First-principles data

| formula | case | method | remark | Bi magnetic moment (Hirshfeld) [Bohr magnetons] | total spin moment of the cell [Bohr magnetons] |
|---|---|---|---|---|---|
| one Bi atom on free-standing graphene with a trivacancy | where the adatom comes to rest | r2SCAN+rVV10 | the spin state depends on the k-mesh | 0.01 | 1 |
| one Bi atom on defect-free freestanding single-layer 1T-SnS<sub>2</sub> | at the transition state for crossing the sheet | r2SCAN+rVV10 | the spin state depends on the k-mesh | 0.02 | 1 |